DFT results

- RbScAl4CTeSe5 (111) surface in Cm: r²SCAN surface formation energy 0.62 J/m^2
- copper gold silicide (Cu11Au7Si2) in C2, (20-1) slab: r²SCAN surface formation energy 1.22 J/m^2